Al-doped tetragonal (P42/nmc) HfO₂ with Al on 12.5% of cation sites and compensating vacancies on 3.12% of O sites, Hf₂₈Al₄O₆₂ SQS supercell, one configuration, matched to the polar phase's (111) plane at +2% biaxial strain, own lowest-energy orientation | PBEsol (remark: not checked against measurements; the tetragonal cell is distorted, and is tetragonal only on average) | direction-averaged optical permittivity: 4.80
Sn-doped tetragonal ZrO₂ (P42/nmc) with 12.5% of the cation sites substituted, no applied stress, one SQS realization with cell contents Zr₂₈Sn₄O₆₄ | LDA (remark: not checked against measurements) | direction-averaged optical permittivity: 5.50
Sr-doped tetragonal (P42/nmc) Hf₀.₂₅Zr₀.₇₅O₂ with Sr on 3.12% of cation sites and compensating vacancies on 1.56% of O sites, no applied stress, one SQS realization with cell contents Zr₂₄Hf₇SrO₆₃ | PBEsol (remark: not checked against measurements; the tetragonal cell is distorted, and is tetragonal only on average) | direction-averaged optical permittivity: 5.42
tetragonal (P42/nmc) ZrO2 with S on 3.12% of the anion sites, no external stress, supercell composition Zr₃₂O₆₂S₂ | r2SCAN+rVV10 (remark: not checked against measurements; the tetragonal cell is distorted, and is tetragonal only on average) | direction-averaged optical permittivity: 5.24
tetragonal (P42/nmc) HfO2 with Ti on 12.5% of the cation sites, clamped to the polar phase's (001) plane at -2% biaxial strain, in its own lowest orientation, one quasi-random Hf28Ti4O64 cell | PBEsol (remark: not checked against measurements; the tetragonal cell is distorted, and is tetragonal only on average) | direction-averaged optical permittivity: 5.31
tetragonal (P42/nmc) ZrO2 with Sr on 3.12% of the cation sites and compensating vacancies on 1.56% of the O sites, clamped to the polar phase's (111) plane at +2% biaxial strain, in its own lowest orientation, one quasi-random Zr31SrO63 cell | r2SCAN+rVV10 (remark: not checked against measurements; the tetragonal cell is distorted, and is tetragonal only on average) | direction-averaged optical permittivity: 5.00
tetragonal (P42/nmc) HfO2 with Y on 12.5% of the cation sites and compensating vacancies on 3.12% of the O sites, with the dopants clustered on neighbouring sites, no external stress, supercell composition Hf₂₈Y₄O₆₂ | LDA (remark: not checked against measurements; the cell is held, and may deform if free) | direction-averaged optical permittivity: 5.08
Si-doped tetragonal HfO₂ (P42/nmc) with 6.25% of the cation sites substituted, Hf₃₀Si₂O₆₄ SQS supercell, one configuration, matched to the polar phase's (111) plane at -2% biaxial strain, own lowest-energy orientation | PBEsol (remark: not checked against measurements; the tetragonal cell is distorted, and is tetragonal only on average) | direction-averaged optical permittivity: 4.97